First-principles data

r²SCAN gives the (O_{N} + B_{Al}) complex in AlN (energetically preferred configuration in each charge state) (remark: not checked against measurements) a relaxation volume ΔV_rel of the -1 charge state, Fermi energy at the valence band edge of -2.9 Å³, a relaxation volume for q = -1, EF at the CBM of -9.7 Å³, a biaxial strain coefficient of the formation energy ((001) plane, tensile strain positive) in charge state -1, Fermi energy at the valence-band maximum of -32 meV/%, a rate of change of the formation energy with uniaxial-stress tensile strain along [100], q = -1, Fermi energy at the valence band edge, lowest value over orientations of -56 meV/% and a formation energy change per unit tensile strain under [100] uniaxial stress, highest value over orientations, q = -1, EF at the valence band maximum of 77 meV/%.
r²SCAN gives the W_{Al} defect in AlNi (Pm-3m) a ΔV_rel, 216-site supercell of 5.1 Å³, a shortest defect–Ni distance of 2.48 Å and a QTAIM charge of the W defect atom of 0.40 e.
DD-r2SCAN gives interstitial Ru in wurtzite GaN (P63mc) (in its lowest form at each charge) (remark: the spin is unsure; a doubtful electronic state; not checked against measurements) a relaxation volume in charge state 0 of 20.9 Å³, a dE_f/dε for biaxial strain in the (001) plane, tension positive, q = 0 of -335 meV/%, a strain derivative of the defect formation energy for uniaxial stress along [100] (tensile strain positive), charge state 0, minimum over defect orientations of -117 meV/% and a strain derivative of the defect formation energy for uniaxial stress along [100] (tensile strain positive), charge state 0, maximum over defect orientations of -104 meV/%.
r²SCAN gives Ni on Ti's site in anatase TiO2 (I41/amd) (in its lowest form at each charge) (remark: not checked against measurements) a relaxation volume ΔV_rel of the -1 charge state, Fermi energy at the valence band edge of -2.6 Å³ and a relaxation volume for q = -1, EF at the CBM of -2.0 Å³.
HSE predicts that the (C_{i} + C_{i}) complex in cubic diamond (C) (energetically preferred configuration in each charge state) has a relaxation volume in charge state 0 of 18.9 Å³, a min. slope of formation energy vs. (001) biaxial tensile strain across orientational variants of the defect, charge 0 of -1167 meV/%, a maximum dE_f/dε over defect orientations for biaxial tensile strain in the (001) plane, charge state 0 of -626 meV/%, a strain derivative of the defect formation energy for uniaxial stress along [110] (tensile strain positive), charge state 0, minimum over defect orientations of -627 meV/% and a strain derivative of the defect formation energy for uniaxial stress along [110] (tensile strain positive), charge state 0, maximum over defect orientations of -140 meV/%.
r2SCAN (VASP) predicts that the Sn-on-Si substitutional defect at the (0001)-plane I3 (T2) SF in Si (P63/mmc) (defect charge of 0) has a relaxation volume at a bulk-like site far from the fault plane of 11.1 Å³.
r²SCAN predicts that the Au_{i} defect in monoclinic Ga2O3 (in the most stable geometry along its diffusion pathway) (remark: not checked against measurements) has a relaxation volume ΔV_rel of the +1 charge state, Fermi energy at the valence band edge of 19.1 Å³ and a relaxation volume for q = +1, EF at the CBM of 26.3 Å³.
HSE predicts that the (V_{O} + C_{O}) complex in monoclinic HfO2 (P21/c) (energetically preferred configuration in each charge state) (remark: not checked against measurements) has a relaxation volume ΔV_rel of the -2 charge state, Fermi energy at the valence band edge of 6.1 Å³, a relaxation volume for q = -2, EF at the CBM of 6.0 Å³, a biaxial strain coefficient of the formation energy ((001) plane, tensile strain positive) in charge state -2, Fermi energy at the valence-band maximum of -128 meV/% and a strain coefficient of the formation energy for uniaxial stress along [100], tension positive, charge state q = -2, EF = VBM of -127 meV/%.
r²SCAN predicts that P on Si's site next to a vacancy of Si in 4H-SiC (P63mc) (in the lowest form on its migration path) (remark: a rival form or path lies close; not checked against measurements) has a relaxation volume ΔV_rel of the +1 charge state, Fermi energy at the valence band edge of -9.3 Å³ and a relaxation volume for q = +1, EF at the CBM of -8.9 Å³.
r²SCAN predicts that O at a vacancy trap on the B sublattice of TiB2 (P6/mmm) (nearest neighbors of O: 1 B) (remark: rough, from a coarse k-mesh) has a defect relaxation volume of 5.0 Å³.
DD-r2SCAN predicts that Pd on In's site in bixbyite In2O3 (Ia-3) (in its lowest form at each charge) (remark: not checked against measurements) has a relaxation volume in charge state 0 of -3.5 Å³.
GGA-PBEsol gives the V_{Ti} defect in TiN (remark: not checked against measurements) a defect relaxation volume of -3.1 Å³, a strain derivative of the formation energy under tensile biaxial strain in the (001) plane of 93 meV/% and a slope of defect formation energy vs. axial tensile strain, uniaxial stress in the [100] direction of 39 meV/%.
r2SCAN (VASP) gives copper on an aluminum site at an antiphase domain boundary lying on (111) in ScAl3 (Pm-3m) (R = 1/2[1-10]) a relaxation volume at a bulk-like site far from the fault plane of -3.7 Å³.
DD-r2SCAN predicts that the S_{Si} defect in zinc blende Si0.5Ge0.5 (F-43m) (ordered alloy, lowest-energy configuration for each charge state) (remark: not checked against measurements) has a relaxation volume ΔV_rel of the +2 charge state, Fermi energy at the valence band edge of 4.5 Å³, a relaxation volume for q = +2, EF at the CBM of -0.8 Å³, a biaxial strain coefficient of the formation energy ((001) plane, tensile strain positive) in charge state +2, Fermi energy at the valence-band maximum of -32 meV/% and a strain coefficient of the formation energy for uniaxial stress along [110], tension positive, charge state q = +2, EF = VBM of -15 meV/%.
r²SCAN predicts that the (V_{In} + O_{P}) complex in InP (energetically preferred configuration in each charge state) has a relaxation volume ΔV_rel of the -1 charge state, Fermi energy at the valence band edge of -29.8 Å³, a relaxation volume for q = -1, EF at the CBM of -43.5 Å³, a minimum dE_f/dε over defect orientations for biaxial tensile strain in the (001) plane, q = -1, EF at the VBM of 92 meV/%, a maximum dE_f/dε over defect orientations for biaxial tensile strain in the (001) plane, q = -1, EF at the VBM of 127 meV/%, a rate of change of the formation energy with uniaxial-stress tensile strain along [110], q = -1, Fermi energy at the valence band edge, lowest value over orientations of 25 meV/% and a formation energy change per unit tensile strain under [110] uniaxial stress, highest value over orientations, q = -1, EF at the valence band maximum of 102 meV/%.
DD-r2SCAN predicts that Ti on Ga's site in InGaZnO4 (P2/m) (with its cations ordered, in its lowest form at each charge) (remark: not checked against measurements) has a relaxation volume ΔV_rel of the +1 charge state, Fermi energy at the valence band edge of 4.1 Å³, a relaxation volume for q = +1, EF at the CBM of 7.8 Å³, a biaxial strain coefficient of the formation energy ((001) plane, tensile strain positive) in charge state +1, Fermi energy at the valence-band maximum of 72 meV/% and a strain coefficient of the formation energy for uniaxial stress along [100], tension positive, charge state q = +1, EF = VBM of 17 meV/%.
DD-r2SCAN gives the (N_{O} + Al_{Zr}) complex in ordered Hf0.5Zr0.5O2 (Pc) (ordered alloy, lowest-energy configuration for each charge state) (remark: not checked against measurements) a relaxation volume ΔV_rel of the +1 charge state, Fermi energy at the valence band edge of 0.9 Å³ and a relaxation volume for q = +1, EF at the CBM of 3.1 Å³.
GGA-PBEsol gives the Cl_{C} defect in cubic TaC (remark: not checked against measurements) a defect relaxation volume of 11.1 Å³, a strain derivative of the formation energy under tensile biaxial strain in the (001) plane of -397 meV/% and a slope of defect formation energy vs. axial tensile strain, uniaxial stress in the [100] direction of -171 meV/%.
r²SCAN gives the bound vacancy–nitrogen pair in Al (Fm-3m) (nearest neighbors of N: 4 Al) (remark: rough, from a coarse k-mesh) a defect relaxation volume of 7.3 Å³.
r²SCAN gives the Mg_{i} defect in theta-Al2O3 (in the most stable geometry along its diffusion pathway) (remark: a rival form or path lies close; not checked against measurements) a relaxation volume ΔV_rel of the +2 charge state, Fermi energy at the valence band edge of 11.9 Å³ and a relaxation volume for q = +2, EF at the CBM of 26.3 Å³.
r²SCAN gives Y on Ti's site in C54 TiSi2 (Fddd) (remark: not checked against measurements) a defect relaxation volume of 16.2 Å³, a strain derivative of the formation energy under tensile biaxial strain in the (001) plane of -225 meV/% and a slope of defect formation energy vs. axial tensile strain, uniaxial stress in the [100] direction of -106 meV/%.
r²SCAN predicts that the (V_{La} + F_{O}) complex in A-La2O3 (energetically preferred configuration in each charge state) (remark: not checked against measurements) has a relaxation volume ΔV_rel of the -3 charge state, Fermi energy at the valence band edge of 8.1 Å³ and a relaxation volume for q = -3, EF at the CBM of 7.2 Å³.
r²SCAN gives the Co_{Ag} defect in Ag (Fm-3m) a ΔV_rel, 216-site supercell of -4.6 Å³, a shortest defect–Ag distance of 2.86 Å, a QTAIM charge of the Co defect atom of 0.32 e and a m_loc(Co defect), sign relative to the total moment of the cell of 2.02 μB.
DD-r2SCAN predicts that the Mn_{Ge} defect in Ge (energetically preferred configuration in each charge state) has a relaxation volume ΔV_rel of the -1 charge state, Fermi energy at the valence band edge of 4.7 Å³, a relaxation volume for q = -1, EF at the CBM of -3.1 Å³, a biaxial strain coefficient of the formation energy ((001) plane, tensile strain positive) in charge state -1, Fermi energy at the valence-band maximum of -28 meV/%, a rate of change of the formation energy with uniaxial-stress tensile strain along [110], q = -1, Fermi energy at the valence band edge, lowest value over orientations of -14 meV/% and a formation energy change per unit tensile strain under [110] uniaxial stress, highest value over orientations, q = -1, EF at the valence band maximum of -14 meV/%.
HSEsol gives Al on Sn's site in rutile SnO2 (P42/mnm) (in its lowest form at each charge) (remark: not checked against measurements) a relaxation volume ΔV_rel of the +1 charge state, Fermi energy at the valence band edge of -5.3 Å³ and a relaxation volume for q = +1, EF at the CBM of 3.2 Å³.
r²SCAN gives the Tc_{Si} defect in beta-Si3N4 (P63/m) (energetically preferred configuration in each charge state) (remark: not checked against measurements) a relaxation volume ΔV_rel of the +1 charge state, Fermi energy at the valence band edge of 7.0 Å³ and a relaxation volume for q = +1, EF at the CBM of 9.3 Å³.